Formula & Symmetry & System & experiment & Functional & Remark & Result \\
\hline
trigonal Ir$_{4}$S$_{3}$OCl$_{4}$ & P3m1 & - & - & rVV10 & doubtful: the cell and its end members may not have kept one structure & mixing enthalpy with respect to P3m1 IrSCl and P3m1 IrOCl 9.169 meV per atom \\
orthorhombic Cu$_{2}$GeS$_{2}$Te & Imm2 & +2% [010] uniaxial strain & - & PBEsol+D3(BJ) & - & minimum optical phonon frequency ω$_{min}$ at the Γ point (imaginary modes negative) 55.52 cm⁻¹ \\
Co3IrGe4 & Pm & - & - & r2SCAN meta-GGA & - & average distance between Co and its 6 nearest neighbours 2.401 Å; average distance between Ir and its 6 nearest neighbours 2.500 Å \\
LaMo2Si2C & P4/mmm & +0.8% uniaxial strain along [110] & - & DFT (PBEsol) & - & cell volume per atom 16.0 Å^3/atom \\
rhombohedral Mg$_{3}$In$_{2}$Se$_{6}$ & R3 & - & - & r2SCAN meta-GGA & - & bulk modulus 33 GPa \\
hexagonal MoNb$_{4}$N$_{5}$ & P$\bar{6}$m2 & - & - & mBEEF & - & density of states within about 0.2 eV of the Fermi energy 0.203 states/eV per atom \\
ordered In0.25Ga0.25Al0.5Sb & P-4m2, #115 & - & - & DFT (PBEsol) & - & minimum optical phonon frequency ω$_{min}$ at the Γ point (imaginary modes negative) 38.28 cm⁻¹; orientation-averaged phonon thermal conductivity at 300 K 14.89 W/mK; phonon thermal conductivity perpendicular to the c-axis at 300 K 16.02 W/mK; lattice thermal conductivity parallel to c (300 K) 12.62 W/mK; direction-averaged lattice contribution to the thermal conductivity at 300 K with every element isotopically pure 15.02 W/mK \\
4H-silicon carbide & - & - & C33 = 565 GPa (hexagonal (4H, 6H), single crystal, one value given for both 4H and 6H), C44 = 163 GPa (4H, 300 K), Poisson's ratio = 0.14 (4H), Knoop hardness = 24.26 GPa (4-layer polytype, ceramic, 300 g load, mixed 4H/6H, powder with 0.6 wt% O), longitudinal speed of sound = 13.5 km/s (4H); SiC (phase not stated): transverse speed of sound = 7.2 km/s (ceramic, armour-grade tile, density 3.155 g/cm3, ultrasonic) & DFT (PBEsol) & - & single-crystal elastic constant C33 546.3 GPa; single-crystal elastic constant C44 157.1 GPa; Poisson's ratio (Voigt–Reuss–Hill average) 0.173; Vickers hardness (empirical model) 28.10 GPa; aggregate compressional wave velocity V$_{P}$ 12.09 km s⁻¹; isotropic aggregate V$_{S}$ 7.598 km s⁻¹ \\
cubic HfWIn$_{4}$ & F$\bar{4}$3m & - & - & r2SCAN meta-GGA & - & cell volume per atom 20.9 Å^3/atom \\
tetragonal Rb$_{2}$MnI$_{5}$Br & I4mm & - & - & PBEsol+DMFT & - & largest long-lived d-shell local moment in the paramagnetic state 3.743 μB; largest instantaneous d-electron local moment 3.912 μB \\
tetragonal Fe$_{8}$Co$_{2}$SnGe & I4/mmm & - & - & HSEsol & - & density of states within about 0.4 eV of the Fermi energy 0.358 states/eV per atom; degree of spin polarisation around E$_{F}$ -27.38 %; largest local magnetic moment (spin contribution) 3.149 μB \\
Cd3Hg2S4Te & Imm2 & - & - & Stillinger-Weber (force field) & without LO-TO splitting & maximum zone-center phonon frequency (no LO-TO splitting) 374 cm⁻¹ \\
BaPbSe2 & P63/mmc & - & - & SG4 & - & heat of formation -1.23 eV atom⁻¹ \\
LaIrGeN & P4/nmm & - & - & HSE06 hybrid DFT & - & minimum optical phonon frequency ω$_{min}$ at the Γ point (imaginary modes negative) 64.15 cm⁻¹ \\
monoclinic Pd$_{2}$AgAu & P2/m & - & - & r2SCAN meta-GGA & without LO-TO splitting & maximum zone-center phonon frequency (no LO-TO splitting) 197 cm⁻¹ \\
orthorhombic LaNi & Cmcm & - & - & r2SCAN meta-GGA & - & density of states within about 0.2 eV of the Fermi energy 0.828 states/eV per atom; mean magnitude of the group velocity on the Fermi surface 4.001 10⁵ m/s; Drude plasma energy ħω_p averaged over directions 4.482 eV; orientationally averaged ρλ figure of merit 12.07 10⁻¹⁶ Ω m² \\